Computed values

- MgIr2Al (space group P4/mmm), Mössbauer hyperfine parameters of 193Ir: r2SCAN iridium isomer shift referenced to metallic iridium -0.36 mm/s